When K2PdBr4 (P4/mmm) (on the lattice of K2PdCl4) is calculated with DFT (PBEsol), the computed smallest direct gap is 0.987 eV.

We ran DFT (PBEsol) on ordered Hf0.25Zr0.75O2 (P-4m2) and found that its a is 3.578 Å, its unit-cell edge length c is 10.33 Å, its crystallographic density D_x is 7.285 g/cm^3, its average nearest-neighbor distance is 2.072 Å, its distance from oxygen to the closest atom in its first coordination shell is 2.064 Å and its first-shell O bond distance (max.) is 2.075 Å.

When AlGa2InO6 (Cm) is calculated with DFT-LDA, the electron effective mass m* is 0.25 mₑ.

We ran DFT (PBEsol) on Nb4ZrN5 (R-3m) and found that its computed electronic band gap is 0.00 eV.